Simulation summary

When the reaction Ru(dmbd)(CO)3* + O* → Ru(dmbd)(CO)2* + CO2* on Ru(10-11) (dmbd: 2,3-dimethylbutadiene) is calculated with optB88-vdW//rev-vdW-DF2 (remark: the same calculation in rev-vdW-DF2 missed its lab check; only an estimate, as no saddle converged), the E_act vs. separately adsorbed reactants is 1.50 eV.
We ran rev-vdW-DF2 on the reaction CH2CHCCH* + O* → CHCHCCH* + OH* on Mo(110) (remark: this method missed its lab check) and found that its E_act vs. separately adsorbed reactants is 1.40 eV.